Relaxed structures from a DFT study of Zn substituting for Al at the (112)[1-10] symmetric tilt grain boundary in θ-CuAl2

They can include metastable forms and reference structures, such as a clean host or a free molecule. Learned potentials proposed many of the starting structures, and made any amorphous part.

A bicrystal and its third vector (Al91Cu46Zn), relaxed in r2SCAN:
138
Lattice="8.4873 4.8752 -0.0007 0 9.7504 -0.0005 -0.0012 -0.0013 24.129" pbc="T T T"
Cu 2.205 10.496 0.027
Al 5.263 6.223 0.243
Cu 5.405 8.665 0.211
Al 5.379 11.354 0.303
Al 1.02 3.474 0.853
Al 1.047 8.436 1.06
Cu 7.337 7.25 1.55
Cu 3.238 2.315 1.648
Cu 3.239 7.187 1.644
Cu 7.444 12.097 1.565
Al 6.689 4.682 1.798
Al 3.843 9.62 1.832
Al 6.832 9.659 1.849
Al 3.942 4.653 1.851
Al 1.087 1.121 2.411
Al 1.132 5.89 2.398
Al 5.322 7.295 3.091
Al 5.347 12.133 3.078
Cu 7.455 6.049 3.748
Al 2.425 3.539 3.829
Cu 3.231 6.006 3.819
Al 2.443 8.41 3.829
Al 8.255 8.437 3.795
Cu 3.223 10.9 3.833
Cu 7.493 10.936 3.8
Al 8.26 13.337 3.774
Al 5.353 4.738 4.464
Al 5.353 9.62 4.47
Al 1.099 1.23 5.229
Al 1.118 6.102 5.234
Cu 7.476 4.854 5.849
Al 3.998 2.382 5.906
Cu 3.227 4.812 5.914
Al 3.997 7.253 5.901
Al 6.712 7.287 5.871
Cu 3.231 9.697 5.904
Cu 7.472 9.726 5.871
Al 6.705 12.171 5.874
Al 1.099 3.58 6.545
Al 1.104 8.453 6.525
Al 5.354 4.908 7.285
Al 5.356 9.79 7.305
Al 8.267 6.141 7.942
Al 8.277 11.027 7.932
Cu 3.221 3.625 8.01
Al 2.449 6.071 7.998
Cu 3.232 8.49 7.986
Cu 7.48 8.528 7.956
Al 2.447 10.954 7.982
Cu 7.483 13.407 7.951
Al 5.359 7.251 8.619
Al 5.359 12.137 8.628
Al 1.109 8.706 9.319
Al 1.079 3.702 9.372
Al 6.718 4.973 9.857
Al 6.824 9.88 9.887
Al 3.962 9.7 10.009
Cu 3.203 2.358 10.118
Al 3.855 4.788 10.112
Cu 3.199 7.276 10.118
Cu 7.405 7.364 10.18
Cu 7.413 12.294 10.221
Al 1.044 6.152 10.764
Al 1.127 1.429 11.081
Al 5.326 6.645 11.384
Al 5.246 11.588 11.384
Al 0.225 8.784 11.841
Zn 8.485 8.814 11.867
Cu 5.924 9.106 11.976
Cu 6.279 4.132 12.099
Cu 3.079 5.98 12.292
Al 3.223 8.42 12.298
Al 3.103 3.275 12.371
Al 7.454 11.15 12.915
Al 7.431 6.209 13.083
Cu 1.039 2.514 13.622
Cu 1.142 7.387 13.605
Cu 5.24 7.436 13.704
Cu 5.243 12.318 13.716
Al 1.57 4.958 13.836
Al 4.632 5.008 13.898
Al 1.8 9.946 13.861
Al 4.542 9.98 13.918
Al 7.35 8.73 14.427
Al 7.394 13.52 14.466
Al 3.132 2.5 15.137
Al 3.158 7.331 15.141
Al 0.22 1.296 15.823
Cu 0.992 3.701 15.841
Al 0.238 6.191 15.839
Cu 1.027 8.581 15.803
Cu 5.258 3.732 15.897
Al 6.037 6.218 15.892
Cu 5.255 8.621 15.875
Al 6.065 11.091 15.889
Al 3.128 5.013 16.522
Al 3.131 9.889 16.521
Al 7.367 8.528 17.278
Al 7.384 13.401 17.286
Al 1.775 2.46 17.921
Cu 1.01 4.902 17.921
Al 1.773 7.342 17.919
Cu 1.008 9.779 17.901
Cu 5.253 4.932 17.969
Al 4.485 7.374 17.959
Cu 5.256 9.816 17.969
Al 4.485 12.247 17.964
Al 7.38 6.176 18.582
Al 7.383 11.05 18.588
Al 3.126 9.719 19.342
Al 3.13 4.842 19.355
Cu 1.002 1.224 20.005
Al 0.203 3.604 19.981
Al 6.039 3.674 20.043
Cu 1.003 6.103 20.003
Al 0.216 8.49 19.987
Cu 5.256 6.14 20.05
Al 6.029 8.558 20.055
Cu 5.256 11.004 20.065
Al 3.124 2.49 20.682
Al 3.13 7.381 20.678
Al 7.382 5.935 21.373
Al 7.396 10.925 21.394
Al 1.723 4.743 21.903
Al 1.75 9.653 21.917
Al 4.553 4.929 22.084
Cu 1.076 7.246 22.232
Cu 5.281 7.357 22.184
Al 4.609 9.84 22.165
Cu 5.278 12.266 22.178
Cu 1.073 2.341 22.28
Al 7.44 8.48 22.8
Al 7.356 13.237 23.088
Al 3.239 3.045 23.447
Al 3.143 7.982 23.454
Al 8.256 5.854 23.908
Al 8.467 10.734 23.932
Cu 2.501 5.521 24.052
